First-principles data

According to DFT (r2SCAN), a neutral Ge vacancy (next to 5 Ge, 2 Mo and 3 Ti) in TiMo2Ge6 [C222] (36-atom cell) has an electronic density of states near the Fermi level (within about 0.4 eV) of 0.389 states/eV per atom.
According to DFT (PBEsol), a B atom occupying an O lattice site in YCu6O8 [No. 225] (on 1 of 32 sublattice sites) has an electronic density of states near the Fermi level (within about 0.4 eV) of 0.494 states/eV per atom.
At the r2SCAN+rVV10+SOC level, a Hf atom occupying a Nb lattice site (14-fold site) in Nb3GaC [No. 63] (on 1 of 18 sublattice sites) shows an electronic density of states near the Fermi level (within about 0.4 eV) of 0.427 states/eV per atom.
At the DFT (r2SCAN) level, Sc5Sb2P2Se [No. 12] shows a density ρ of 4.634 g/cm3, an average distance from each atom to its closest neighbor of 2.695 Å, a unit-cell edge length a of 12.46 Å, a unit-cell edge length b of 5.617 Å, a length of lattice vector c of 8.787 Å and a lattice parameter β (conventional cell) of 134.8 degrees.